Simulation summary

With PBEsol, we obtain for tetragonal ordered Mg₆ZnAl₀.₅Ga₀.₅ in P4/mmm, no. 123 a ΔHf of -0.02 eV/atom.

Calculations on Li substituting for Mg in MgPt2Ga in I4/mmm (1 in 8) with r²SCAN+D3(BJ) yield a density of electronic states g(E) within roughly 0.4 eV on either side of the Fermi level of 0.213 states/eV per atom.

Calculations on monoclinic Al₆MoNb(010) surface in C2/m, no. 12 (7.7-Å-thick slab) with PBEsol yield a magnetic moment per atom of 0.00 μB per atom.

Calculations on monoclinic NiZr₂Si₂(010) surface in C2/m, no. 12 (5.8-Å-thick slab) with HSE06 yield a work function of 4.07 eV.